First-principles data

A neutral W vacancy (site 4 of 4) in W2S3Se [Pmm2] (24-atom cell, from the pure elements) was studied in DFT (r2SCAN) (remark: doubtful: it includes the strain energy of another functional's geometry), where its E_form equals 5.8 eV.
Within DFT (PBEsol), a neutral indium vacancy (V_In) in CuPt-ordered InGaAs2 (28-atom cell, from the pure elements) is found to have an E_form of 2.9 eV.
A neutral Nb vacancy in TiNbB2 [Amm2] (28-atom cell, from the pure elements) was studied in AM05 (remark: doubtful: it includes the strain energy of another functional's geometry), where its E_form equals 5.6 eV.
Within DFT (PBE), a neutral Ge-on-Mg antisite (next to 3 Ge and 1 Si) in Mg4SiGe [R-3m] (under +1.6% of biaxial strain in the (0001) plane ({111} on the underlying cubic axes), 24-atom cell, from the pure elements) is found to have an E_form of 1.1 eV.